DFT results

| Formula | Space group | System | Method | Remark | Result | experiment |
|---|---|---|---|---|---|---|
| monazite-type calcium selenate | #14 | - | r2SCAN | - | enthalpy of formation -1.81 eV/atom | CaSeO4 (phase not stated): formation enthalpy = -1120 kJ/mol |
| orthorhombic CoTa4C2 | #63 | - | r2SCAN | - | highest magnetic moment on any atom 1.06 μB; spontaneous magnetization 0.00 T; absolute DOS spin polarization at E_F 0.00 %; lowest energy among non-FM spin configurations, referenced to FM -10 meV per magnetic atom | - |
| trigonal RhScFeMnO6 | #156 | - | r2SCAN+U | - | stabilization energy of the most stable spin configuration found, collinear or not, relative to the trial's own configuration 15.7 meV per magnetic atom; energy lowering due to spin noncollinearity with the structure frozen 16.7 meV per magnetic atom; noncollinear stabilization energy relative to the most stable collinear configuration 0.0 meV per magnetic atom; E(lowest coplanar or collinear) − E(noncoplanar) 0.0 meV per magnetic atom; stabilization energy of the lowest collinear or noncollinear state relative to the ferromagnet 150 meV per magnetic atom; m_net per magnetic atom (spins free to rotate) 0.17 μB | - |
| orthorhombic Al2GeO5 | #59 | - | HSE06 | - | calculated E_g^dir 5.39 eV; theoretical density 4.41 g/cc; formation energy ΔE_cp relative to the most competing phases 38 meV atom⁻¹ | - |
| Be3Te8SeO16F12 | Pm | - | HSE06+D3 | - | calculated band gap 5.07 eV | - |
| tetragonal Th2MnN4 | #139 | double counting: following, bands: pbesol, kelvin: 600 | PBEsol+DMFT at 600 K, paramagnetic | - | E_g (DMFT, paramagnetic) 0.0 eV; DMFT long-time local moment along one axis in the paramagnetic state, maximum over sites 2.59 μB; maximum DMFT instantaneous local moment √⟨m_z²⟩ 2.92 μB | - |
| monoclinic PdCu2GeO5 | #10 | - | r2SCAN | - | theoretical density 6.69 g/cc; cohesive energy E_c 4.38 eV/atom; DOS at E_F 0.231 per eV per atom | - |
| tetragonal Al17BeFe9 | #107 | (0 0 1) facet | r2SCAN | - | surface energy σ 1.44 J/m^2 | - |
| monoclinic VMn2S4 | #10 | - | r2SCAN+rVV10 | the magnetic order is undecided | net magnetization 0.07 μB/atom | - |
| monoclinic Co3Fe8O16H2 | #8 | - | r2SCAN+U | - | enthalpy of formation -1.52 eV/atom | - |
| monoclinic RuMn3TiP4 | #12 | - | r2SCAN+rVV10 | - | net magnetization 0.00 μB/atom | - |
| rhombohedral bismuth oxide | #160 | - | r2SCAN | - | enthalpy of formation -1.10 eV/atom | Bi2O3 (P21/c): formation enthalpy = -573.9 kJ/mol |